Simulation summary

Formula  Theory  Remark  ΔVt [V]  Additional thickness [angstrom]  per-cation energy referenced to the corresponding crystalline oxide [eV]
stack with a mixed oxide of magnesium (75%) and barium (25%) between amorphous SiO2 and amorphous HfO2  r²SCAN  a learned potential made the glass  -0.705  1.87  -0.422
amorphous SiO2/HfO2 with an oxide layer of 75% Zr and 25% Y  r²SCAN  a learned potential made the glass  -0.120  2.66  0.325
stack with a mixed oxide of cerium (75%) and lutetium (25%) between amorphous SiO2 and amorphous HfO2  r²SCAN  a learned potential made the glass  -0.427  2.87  0.456
amorphous SiO2/HfO2 with an oxide layer of 75% Ti and 25% Sr  r²SCAN  a learned potential made the glass  -0.443  2.46  -0.286
amorphous SiO2/HfO2 with an oxide layer of 75% Nd and 25% Hg  r²SCAN  a learned potential made the glass  -0.796  2.65  -0.220
stack with a mixed oxide of yttrium (75%) and scandium (25%) between amorphous SiO2 and amorphous HfO2  r²SCAN  a learned potential made the glass  -0.371  2.42  0.015
stack with a mixed oxide of ytterbium (75%) and calcium (25%) between amorphous SiO2 and amorphous HfO2  r²SCAN  a learned potential made the glass  -0.315  2.36  -0.108
amorphous SiO2/HfO2 with an oxide layer of 75% Ra and 25% Ca  r²SCAN  a learned potential made the glass  -1.31  3.30  -1.09
stack with a mixed oxide of yttrium (75%) and boron (25%) between amorphous SiO2 and amorphous HfO2  r²SCAN  a learned potential made the glass  -0.289  2.43  -0.055
stack with a mixed oxide of titanium (75%) and germanium (25%) between amorphous SiO2 and amorphous HfO2  r²SCAN  a learned potential made the glass  -0.078  2.52  0.253
stack with a mixed oxide of germanium (75%) and calcium (25%) between amorphous SiO2 and amorphous HfO2  r²SCAN  a learned potential made the glass  -0.260  2.52  -0.003
stack with a mixed oxide of lithium (75%) and bismuth (25%) between amorphous SiO2 and amorphous HfO2  r²SCAN  a learned potential made the glass  -1.02  1.46  -0.631
stack with a mixed oxide of radium (75%) and neodymium (25%) between amorphous SiO2 and amorphous HfO2  r²SCAN  a learned potential made the glass  -1.11  3.46  -1.00
stack with a mixed oxide of germanium (50%) and lanthanum (50%) between amorphous SiO2 and amorphous HfO2  r²SCAN  a learned potential made the glass  -0.325  2.82  -0.192
amorphous SiO2/HfO2 with an oxide layer of 75% Mg and 25% Ga  r²SCAN  a learned potential made the glass  -0.257  1.63  0.085
stack with a mixed oxide of niobium (75%) and vanadium (25%) between amorphous SiO2 and amorphous HfO2  r²SCAN  a learned potential made the glass  -0.336  3.45  0.009
stack with a mixed oxide of phosphorus (50%) and scandium (50%) between amorphous SiO2 and amorphous HfO2  r²SCAN  a learned potential made the glass  -0.244  3.01  -0.423
stack with a mixed oxide of sodium (75%) and lanthanum (25%) between amorphous SiO2 and amorphous HfO2  r²SCAN  a learned potential made the glass  -1.35  1.87  -1.08
amorphous SiO2/HfO2 with an oxide layer of 75% Ba and 25% Yb  r²SCAN  a learned potential made the glass  -1.18  2.94  -1.10
stack with a mixed oxide of tin (75%) and scandium (25%) between amorphous SiO2 and amorphous HfO2  r²SCAN  a learned potential made the glass  -0.063  2.64  0.592
stack with a mixed oxide of magnesium (50%) and zirconium (50%) between amorphous SiO2 and amorphous HfO2  r²SCAN  a learned potential made the glass  -0.186  2.04  0.220
amorphous SiO2/HfO2 with an oxide layer of 75% Yb and 25% Nb  r²SCAN  a learned potential made the glass  -0.203  2.69  0.063
ThO_x-inserted amorphous SiO2/HfO2  r²SCAN  a learned potential made the glass  -0.469  3.16  0.576
stack with a mixed oxide of boron (50%) and tantalum (50%) between amorphous SiO2 and amorphous HfO2  r²SCAN  a learned potential made the glass  -0.271  2.79  0.187
stack with a mixed oxide of dysprosium (75%) and tellurium (25%) between amorphous SiO2 and amorphous HfO2  r²SCAN  a learned potential made the glass  -0.395  2.82  -0.164
stack with a mixed oxide of carbon (75%) and germanium (25%) between amorphous SiO2 and amorphous HfO2  r²SCAN  a learned potential made the glass  -0.418  3.61  0.026
stack with a mixed oxide of calcium (50%) and gadolinium (50%) between amorphous SiO2 and amorphous HfO2  r²SCAN  a learned potential made the glass  -0.681  2.32  -0.410
stack with a mixed oxide of zirconium (75%) and strontium (25%) between amorphous SiO2 and amorphous HfO2  r²SCAN  a learned potential made the glass  -0.429  2.62  -0.034
stack with a mixed oxide of zirconium (75%) and carbon (25%) between amorphous SiO2 and amorphous HfO2  r²SCAN  a learned potential made the glass  -0.107  2.94  0.347
stack with a mixed oxide of titanium (50%) and tungsten (50%) between amorphous SiO2 and amorphous HfO2  r²SCAN  a learned potential made the glass  -0.143  3.45  0.087